Calculated properties

| compound | case | theory | remark | result |
|---|---|---|---|---|
| the gas-phase dissociative electron attachment e⁻ + ScCl3(PH3) → ScCl2(PH3)⁻ + Cl | - | ωB97M-V//ωB97X-D3(BJ) | not checked against measurements; a ground state's spin is unsure | 0 K thermochemical threshold energy 4.49 eV |
| gas-phase dissociation AlMe2(OAc) → AlMe2 + OAc | - | B2GP-PLYP-D3(BJ)//ωB97X-D3(BJ) | not checked against measurements | bond strength (BDE, 0 K) 5.97 eV |
| amorphous Al2O3 with 7.2 OH per nm² | reaction Mo(CO)6 → Mo(CO)5* + CO at a full inhibitor layer of benzotriazole (bound by benzotriazole + OH* → C6H4N3* + H2O; 3.6 per nm²), less one molecule per cell,, 1.11 nm² cell, gas at 10 Pa | transition-state theory on optB88-vdW//r2SCAN+rVV10 | not checked against measurements; one patch of a glass that a learned potential made; the slab has a lower form; with estimated vibrations | log10 k_fwd (k_fwd in s⁻¹, adsorbed reactant) at 250 °C -1.5 |
| alpha-cristobalite SiO2 (101) surface carrying 4.9 × 10¹⁴ single silanols/cm² | band of the C-H stretch of CH2 bonded to C and N (the higher in wavenumber of 2 such; one mode per cell) at the reacting site after the step O-H* + Hf(NEtMe)4 → O-Hf(NEtMe)3* + HNEtMe, cell area 1.6 nm² | rev-vdW-DF2 | such values missed their lab check in r2SCAN+rVV10; the product may have lower forms | vibrational frequency in the harmonic approximation 2945 1/cm |